Computed values

r2SCAN+rVV10 gives a 7-layer stack of MoS2 in AbA BcB CaC AbA BcB CaC AbA stacking (sites lettered from the bottom, anions in capitals) (remark: not checked against measurements) an E_VBM(Γ) − E_vac (top side) of -5.603 eV, a layer 1 character of the valence-band maximum (bottom layer = 1) of 0.00 %, a layer 2 character of the valence-band maximum (bottom layer = 1) of 0.00 %, a layer 3 character of the valence-band maximum (bottom layer = 1) of 2 %, a layer 4 character of the valence-band maximum (bottom layer = 1) of 10 % and a layer 5 character of the valence-band maximum (bottom layer = 1) of 30 %. optB86b-vdW gives an Ab Bc-stacked BN bilayer at 0° twist (compressed along the stacking direction at 8 GPa, stacking written bottom first, anions in caps) (remark: not checked against measurements) a valence-band maximum (VBM) vs. vacuum above the slab of -5.755 eV and an E_CBM − E_vac (top side) of -1.449 eV. rev-vdW-DF2 gives an antiparallel SnS2/ZrS2 heterobilayer with AbC AcB stacking (SnS2 on top) (bottom-up stacking notation, uppercase anions, strained into a commensurate 1×1 cell) (remark: not checked against measurements) a valence-band maximum (VBM) vs. vacuum above the slab of -6.597 eV and an E_CBM − E_vac (top side) of -5.461 eV. optB86b-vdW predicts that a bilayer of MoSSe (S-Mo-Se from the bottom) on WSe2 in AbA BcB stacking (sites lettered from the bottom, anions in capitals, strained to a common lattice) (remark: not checked against measurements) has a valence-band maximum (VBM) vs. vacuum above the slab of -4.696 eV and an E_CBM − E_vac (top side) of -3.960 eV. r2SCAN+rVV10 predicts that monolayer PtS2 on a polar monolayer of α-In2Se3 (2×2 on √3×√3 cells, rotated by 30°, the polar layer strained to fit, the polar layer's dipole away from PtS2, which lies on its sixfold side) (remark: not checked against measurements) has a valence band maximum relative to the vacuum above (at 0.67 of the way from Γ to M in the supercell's folded zone) of -6.527 eV, a layer 1 character of the valence-band maximum (bottom layer = 1) of 22 %, a layer 2 character of the valence-band maximum (bottom layer = 1) of 78 %, a CBM energy vs. upper vacuum level (supercell Γ point) of -5.590 eV, a layer 1 character of the conduction-band minimum (bottom layer = 1) of 97 % and a layer 2 character of the conduction-band minimum (bottom layer = 1) of 3 %. r2SCAN+rVV10 predicts that a parallel bilayer of WS2 on MoS2 in AbA CaC stacking (sites lettered from the bottom, anions in capitals, strained to a common lattice) (remark: not checked against measurements) has an E_VBM(Γ) − E_vac (top side) of -5.569 eV, a layer 1 character of the valence-band maximum (bottom layer = 1) of 43 %, a layer 2 character of the valence-band maximum (bottom layer = 1) of 57 %, a CB edge position (K point) vs. top vacuum level of -4.307 eV, a layer 1 character of the conduction-band minimum (bottom layer = 1) of 100 % and a layer 2 character of the conduction-band minimum (bottom layer = 1) of 0.00 %. HSE06 on r2SCAN+rVV10 geometries gives a 4-layer stack of WS2 in AbA BcB AbA BaB stacking (sites lettered from the bottom, anions in capitals) (remark: not checked against measurements) an E_VBM(Γ) − E_vac (top side) of -5.532 eV, a layer 1 character of the valence-band maximum (bottom layer = 1) of 12 %, a layer 2 character of the valence-band maximum (bottom layer = 1) of 45 %, a layer 3 character of the valence-band maximum (bottom layer = 1) of 35 %, a layer 4 character of the valence-band maximum (bottom layer = 1) of 7 % and a CB edge position (K point) vs. top vacuum level of -3.805 eV. r2SCAN+rVV10 gives a stack of α-In2Se3-type Ga2Se3 (fourfold side down), α-In2Se3-type Ga2Se3 (fourfold side up) and α-In2Se3-type Ga2Se3 (fourfold side down) (bottom to top) in AbBcA BcAaB AbBcA stacking (anion positions in capital letters, lowest atomic plane first) (remark: not checked against measurements) an E_VBM − E_vac(top) at 0.32 of the way from Γ to M of -6.352 eV, a layer 1 character of the valence-band maximum (bottom layer = 1) of 52 %, a layer 2 character of the valence-band maximum (bottom layer = 1) of 48 %, a layer 3 character of the valence-band maximum (bottom layer = 1) of 1 %, a conduction band edge at Γ with respect to the vacuum level above the slab of -5.144 eV and a layer 1 character of the conduction-band minimum (bottom layer = 1) of 18 %. r2SCAN+rVV10 gives a MoSe2/WSe2/WSe2 van der Waals heterostructure (bottom/middle/top) in the AbA/BaB/AbA configuration (bottom-up stacking notation, uppercase anions, strained into a commensurate 1×1 cell) (remark: not checked against measurements) an E_VBM(Γ) − E_vac (top side) of -5.143 eV, a layer 1 character of the valence-band maximum (bottom layer = 1) of 14 %, a layer 2 character of the valence-band maximum (bottom layer = 1) of 61 %, a layer 3 character of the valence-band maximum (bottom layer = 1) of 25 %, a CB edge position (K point) vs. top vacuum level of -3.967 eV and a layer 1 character of the conduction-band minimum (bottom layer = 1) of 100 %. LDA gives 4-layer WSe2 with AbA BcB CbC BcB stacking (anion positions in capital letters, lowest atomic plane first) (remark: not checked against measurements) a valence-band maximum (VBM) vs. vacuum above the slab of -5.090 eV and an E_CBM − E_vac (top side) of -4.099 eV. LDA predicts that an SnS-type monolayer of SnS (at -2% strain along the zigzag axis with the other axis held, relaxed from a polar start) (remark: not checked against measurements) has a valence-band maximum (VBM) vs. vacuum above the slab of -4.595 eV and an E_CBM − E_vac (top side) of -3.530 eV. HSE06 on r2SCAN+rVV10 geometries predicts that the AbA BcB AbA polytype of 3-layer MoSe2 (anion positions in capital letters, lowest atomic plane first) (remark: not checked against measurements) has an E_VBM(Γ) − E_vac (top side) of -5.450 eV, a layer 1 character of the valence-band maximum (bottom layer = 1) of 20 %, a layer 2 character of the valence-band maximum (bottom layer = 1) of 61 %, a layer 3 character of the valence-band maximum (bottom layer = 1) of 20 %, a conduction band minimum at 0.56 of the way along Γ–K relative to the top vacuum level of -3.825 eV and a layer 1 character of the conduction-band minimum (bottom layer = 1) of 28 %. optB86b-vdW gives two-layer InSe in parallel orientation (lower layer AbbA, upper layer BccB) (compressed along the stacking direction at 2 GPa, stacking written bottom first, anions in caps) (remark: not checked against measurements) a valence-band maximum (VBM) vs. vacuum above the slab of -5.705 eV and an E_CBM − E_vac (top side) of -4.792 eV. HSE06 on r2SCAN+rVV10 geometries predicts that a two-layer WSe2/WSSe heterostack (bottom to top: WSe2, then Se-W-S, on sites AbA CaC) (bottom-up stacking notation, uppercase anions, strained into a commensurate 1×1 cell) (remark: not checked against measurements) has an E_VBM(Γ) − E_vac (top side) of -6.038 eV, a layer 1 character of the valence-band maximum (bottom layer = 1) of 22 %, a layer 2 character of the valence-band maximum (bottom layer = 1) of 78 %, a CB edge position (K point) vs. top vacuum level of -4.185 eV, a layer 1 character of the conduction-band minimum (bottom layer = 1) of 0.00 % and a layer 2 character of the conduction-band minimum (bottom layer = 1) of 100 %. HSE06 on r2SCAN+rVV10 geometries gives monolayer PtS2 on a polar monolayer of CuInP2S6 (√3×√3 on 1×1 cells, rotated by 30°, the polar layer strained to fit, the polar layer's dipole away from PtS2, which lies on its side without the Cu) (remark: not checked against measurements) a valence band maximum relative to the vacuum above (at 0.67 of the way from Γ to M in the supercell's folded zone) of -6.943 eV, a layer 1 character of the valence-band maximum (bottom layer = 1) of 16 %, a layer 2 character of the valence-band maximum (bottom layer = 1) of 84 %, a CBM energy vs. upper vacuum level (supercell Γ point) of -4.361 eV, a layer 1 character of the conduction-band minimum (bottom layer = 1) of 99 % and a layer 2 character of the conduction-band minimum (bottom layer = 1) of 1 %. rev-vdW-DF2 with spin-orbit coupling gives a 4-layer stack of H-MoTe2 in AbA CaC AbA BaB stacking (anion positions in capital letters, lowest atomic plane first) (remark: not checked against measurements) an absolute K-point VBM position (referenced to the vacuum above) of -4.950 eV, a layer 1 character of the valence-band maximum (bottom layer = 1) of 65 %, a layer 2 character of the valence-band maximum (bottom layer = 1) of 2 %, a layer 3 character of the valence-band maximum (bottom layer = 1) of 30 %, a layer 4 character of the valence-band maximum (bottom layer = 1) of 2 % and a conduction band minimum at 0.60 of the way along Γ–K relative to the top vacuum level of -4.161 eV.